At the r2SCAN+rVV10 level, Mg2Sn2As3P in #5 shows a magnetization M of 0.00 Bohr magnetons per atom. At the r2SCAN+U level, Ni34Mn3O40 in #139 shows a magnetization M of 0.04 Bohr magnetons per atom. According to r2SCAN+U, FeTiO3 in #2 has a magnetization M of 0.00 Bohr magnetons per atom. According to DFT-r2SCAN, CaCdGe in #189 has a magnetization M of 0.00 Bohr magnetons per atom. At the DFT-r2SCAN level, Sm8Sb3O8 in #12 (remark: 4f moments left out) shows a magnetization M of 0.00 Bohr magnetons per atom. According to r2SCAN+rVV10, K5Bi2Sb2 in #12 has a magnetization M of 0.00 Bohr magnetons per atom. According to DFT-r2SCAN, CrHf4N5 in #166 has a magnetization M of 0.24 Bohr magnetons per atom. According to DFT-HSE06, LiRhSnO4 in #74 has a magnetization M of 0.00 Bohr magnetons per atom.